DFT results

CdGa$_{6}$N$_{2}$P$_{5}$ in Imm2 (short dopant–dopant distance) was studied in optPBE-vdW (remark: doubtful: it includes the strain energy of another functional's geometry), where its interaction energy of the pair (negative for attraction) equals -0.541 eV.
Within LDA, a (11-20) film of KNaGe2As2 (about 8 Å thick, with In for the outermost Na) is found to have an ionization energy of 3.4 eV.
RbMgCrBr$_{6}$ in P312 was studied in r2SCAN+rVV10, where its net moment equals 0.3 μB/atom.
Within r2SCAN+SOC, RhAsS in Pmn2$_{1}$ is found to have a volume of 17 Å³/atom.
Within r2SCAN, SrAg6Zn6 in C2/m is found to have a density of states within about 0.4 eV of the Fermi level of 0.313 states/eV per atom.
Within PBEsol, a S$_{O}$ center (3-fold site) in β-HfMo$_{2}$O$_{8}$ (1/32 substitution) is found to have a calculated widest gap near the Fermi level of 1.792 eV and a calculated gap between filled and empty levels of 1.792 eV.
A neutral Ni-on-Cu antisite in Sc2HfNiCu2Al3 in Cm (27-atom cell, from the pure elements) was studied in HSE06 (remark: doubtful: it includes the strain energy of another functional's geometry), where its defect formation energy equals -0.7 eV.
Within HSE06, a (11-20)-oriented surface of MgBe$_{2}$P$_{2}$ in P-3m1 (5.4 Å slab) is found to have an ionization energy of 5.5 eV.
A Fe$_{Cu}$ center (11-fold site) in MgYSc$_{2}$Cu$_{4}$ in R-3m (1/16 substitution) was studied in PBEsol, where its density of states within about 0.4 eV of the Fermi level equals 0.664 states/eV per atom.
Within PET-OMat-S (machine-learned potential), Ag substituting for Pd in Ca2PdCuP2 in P-6m2 (1 in 4) is found to have a substitution energy of 1.0 eV.
Within HSE06, a thin film exposing the (100) face of BaRuZnP (≈8-Å-thick layer with the outermost Ru substituted by Ni, indices in the ordered crystal's lattice basis) is found to have a work function of 2.4 eV.
An Ir$_{i}$ (q = 0) center in Sr$_{2}$IrPt$_{3}$Al$_{4}$ in P-4m2 (30-atom simulation cell) was studied in r2SCAN (remark: doubtful: a label or description may not fit the structure that was computed), where its density of states within about 0.4 eV of the Fermi level equals 0.401 states/eV per atom.
Within r2SCAN, a (0 0 1)-oriented surface of NiSeS in P2$_{1}$3 (14.2 Å slab) is found to have a work function of 5.0 eV.
Ag$_{4}$Cu$_{3}$ in I4mm was studied in PBEsol, where its density of states within about 0.4 eV of the Fermi level equals 0.281 states/eV per atom.
A (11-20)-oriented surface of AgInTe$_{2}$ in P3m1 (6.8 Å slab) was studied in PBEsol, where its ionization energy equals 5.1 eV.
LaYAsSb in R3m was studied in r2SCAN+SOC, where its density of states within about 0.2 eV of the Fermi level equals 0.101 states/eV per atom.